Task: estimate the DFT (r2SCAN) result for copper nickel oxide (Cu2Ni3O5) (C2/c, No. 15).
Answer: net magnetic moment 0.00 μB per atom

Task: estimate the hybrid DFT (HSE06) result for T-lanthanum copper oxide (I4/mmm, No. 139).
Answer: net magnetic moment 0.00 μB per atom

Q: What does r2SCAN+rVV10 give for cesium gallium titanium oxide (CsGaTi2O6) (Immm, No. 71)?
A: The net magnetic moment is 0.00 μB per atom.

Q: What does r2SCAN+rVV10 give for NaTlSi2O4(OH)4 (P1, No. 1)?
A: The net magnetic moment is 0.00 μB per atom.

Task: estimate the DFT (PBE) result for intermetallic EuPb3 (Pm-3m, No. 221).
Answer: net magnetic moment 0.00 μB per atom

Q: What does DFT (r2SCAN) give for intermetallic LaPd6Bi (Fm-3m, No. 225)?
A: The net magnetic moment is 0.00 μB per atom.

Q: What does DFT (r2SCAN) give for CaEu(CO3)2 (R-3, No. 148) (remark: the magnetic order is undecided)?
A: The net magnetic moment is 0.70 μB per atom.

Task: estimate the DFT (r2SCAN) result for protactinium cobalt silicide (Pa2Co3Si) (P63/mmc, No. 194).
Answer: net magnetic moment 0.00 μB per atom